DFT results

At the PBEsol level, Al₄NbTi (Amm2) shows a formation energy of -0.4 eV/atom.
According to TPSS, ordered Hf₀.₅Ti₀.₅NbO₄ (Pm) (remark: doubtful: it includes the strain energy of another functional's geometry) has a formation energy of -2.9 eV/atom.
At the LDA level, ordered In₀.₇₅Ga₀.₂₅Te (I422) (remark: doubtful: it includes the strain energy of another functional's geometry) shows a formation energy of -0.2 eV/atom.
According to PBEsol, Mo₂Hf₂C₃N (R3m) (remark: doubtful: it includes the strain energy of another functional's geometry) has a formation energy of -0.7 eV/atom.
At the LDA level, ZrO2 (P42/nmc) (remark: doubtful: it includes the strain energy of another functional's geometry) shows a formation energy of -3.8 eV/atom. Experiment gives ZrO2 (monoclinic, P21/c) a formation enthalpy of -3.731 eV/atom.
According to SevenNet-0 (machine-learned potential), CoMo₂ (Fm3̄m) has a formation energy of 0.5 eV/atom.
According to TPSS, Sn₂CuIn (P6̄m2) (remark: doubtful: it includes the strain energy of another functional's geometry) has a formation energy of 0.1 eV/atom.
At the PBE+U level, Ca4Cr7O16 (Fmm2) shows a formation energy of -2.3 eV/atom.